{"formula": "Rb2NaAl6F21", "sg": "C2", "xc": "DFT-r2SCAN", "shortest Al–F bond length [Å]": 1.74, "shortest Na–F bond length [Å]": 2.27, "shortest Rb–F bond length [Å]": 2.85}
{"formula": "TlCr2V3S8", "sg": "Cm", "xc": "DFT-r2SCAN", "shortest V–S bond length [Å]": 2.32, "shortest Cr–S bond length [Å]": 2.36, "shortest Tl–S bond length [Å]": 3.28}
{"formula": "W(PO4)F", "sg": "C2/c", "xc": "r2SCAN+U", "shortest P–O bond length [Å]": 1.53, "shortest W–O bond length [Å]": 1.99, "shortest W–F bond length [Å]": 2.06}
{"formula": "Na2Ba6Nb2O9(PO4)2", "sg": "P-3m1", "xc": "DFT-r2SCAN", "shortest P–O bond length [Å]": 1.53, "shortest Nb–O bond length [Å]": 1.90, "shortest Na–O bond length [Å]": 2.24, "shortest Ba–O bond length [Å]": 2.64}
{"formula": "Ag2GaBSe4", "sg": "I-4", "xc": "DFT-r2SCAN", "shortest B–Se bond length [Å]": 2.08, "shortest Ga–Se bond length [Å]": 2.43, "shortest Ag–Se bond length [Å]": 2.62}
{"formula": "BaCo(CO3)2", "sg": "P-1", "xc": "r2SCAN+U", "shortest C–O bond length [Å]": 1.28, "shortest Co–O bond length [Å]": 2.08, "shortest Ba–O bond length [Å]": 2.76}
{"formula": "AlVMoO7", "sg": "Pnma", "xc": "DFT-r2SCAN", "shortest V–O bond length [Å]": 1.58, "shortest Mo–O bond length [Å]": 1.75, "shortest Al–O bond length [Å]": 1.84}
{"formula": "Sr2NiRhO6", "sg": "I4/m", "xc": "r2SCAN+U", "shortest Rh–O bond length [Å]": 1.92, "shortest Ni–O bond length [Å]": 2.01, "shortest Sr–O bond length [Å]": 2.57}
{"formula": "BaCa2As2", "sg": "P-3m1", "xc": "r2SCAN+rVV10", "shortest Ca–As bond length [Å]": 2.93, "shortest Ba–As bond length [Å]": 3.46}
{"formula": "BaC4O4", "sg": "I4/mcm", "xc": "DFT-r2SCAN", "shortest C–O bond length [Å]": 1.25, "shortest Ba–O bond length [Å]": 2.77}
{"formula": "Zn2InPN4", "sg": "Pmn21", "xc": "DFT-r2SCAN", "shortest P–N bond length [Å]": 1.65, "shortest Zn–N bond length [Å]": 2.02, "shortest In–N bond length [Å]": 2.14}
{"formula": "Sr2SnSe3", "sg": "Immm", "xc": "r2SCAN+rVV10", "shortest Sn–Se bond length [Å]": 3.06, "shortest Sr–Se bond length [Å]": 3.08}
{"formula": "BaY2CoO5", "sg": "Pnma", "xc": "r2SCAN+U", "shortest Co–O bond length [Å]": 2.00, "shortest Y–O bond length [Å]": 2.30, "shortest Ba–O bond length [Å]": 2.70}
{"formula": "Y2O2Se", "sg": "P-3m1", "xc": "DFT-r2SCAN", "shortest Y–O bond length [Å]": 2.27, "shortest Y–Se bond length [Å]": 2.97}
{"formula": "Ba3NiON2", "sg": "P4/mmm", "xc": "DFT-r2SCAN", "shortest Ni–N bond length [Å]": 1.74, "shortest Ba–O bond length [Å]": 2.69, "shortest Ba–N bond length [Å]": 2.84}
{"formula": "LiSmCu2P2", "sg": "P-3m1", "xc": "DFT-r2SCAN", "shortest Cu–P bond length [Å]": 2.35, "shortest Li–Cu bond length [Å]": 2.55, "shortest Sm–P bond length [Å]": 2.92}
{"formula": "NH4Co(HCO2)Cl2", "sg": "C2/c", "xc": "r2SCAN+U+rVV10", "shortest N–H bond length [Å]": 1.02, "shortest H–C bond length [Å]": 1.10, "shortest C–O bond length [Å]": 1.26, "shortest Co–O bond length [Å]": 2.08, "shortest H–Cl bond length [Å]": 2.42}
{"formula": "CsAg5Te3", "sg": "P42/mnm", "xc": "r2SCAN+rVV10", "shortest Ag–Te bond length [Å]": 2.77, "shortest Cs–Te bond length [Å]": 3.84}
{"formula": "KTi2F7", "sg": "P2/m", "xc": "r2SCAN+U", "shortest Ti–F bond length [Å]": 1.99, "shortest K–F bond length [Å]": 2.76}
{"formula": "spinel Y2MgSe4", "xc": "r2SCAN+rVV10", "shortest Mg–Se bond length [Å]": 2.59, "shortest Y–Se bond length [Å]": 2.85}
{"formula": "LuCuS2", "sg": "P3m1", "xc": "DFT-r2SCAN", "shortest Cu–S bond length [Å]": 2.28, "shortest Lu–S bond length [Å]": 2.62}
{"formula": "Ba3Hf2ZrO9", "sg": "P-3m1", "xc": "DFT-r2SCAN", "shortest Hf–O bond length [Å]": 2.09, "shortest Zr–O bond length [Å]": 2.10, "shortest Ba–O bond length [Å]": 2.96}
{"formula": "AlSbO4", "sg": "I41md", "xc": "DFT-r2SCAN", "shortest Al–O bond length [Å]": 1.90, "shortest Sb–O bond length [Å]": 1.95}
{"formula": "TaI2Cl2", "sg": "Immm", "xc": "r2SCAN+rVV10", "shortest Ta–Cl bond length [Å]": 2.32, "shortest Ta–I bond length [Å]": 2.75}